LaO(OH) (P21/m): calculated and measured properties

### Density
| source | value | notes |
|---|---|---|
| GGA-PBEsol | 5.459 g/cm³ | calculated |
| r2SCAN meta-GGA | 5.31 g/cm³ | calculated |
| experiment | 5360 kg/m³, or 5.36 g/cm³ | monoclinic |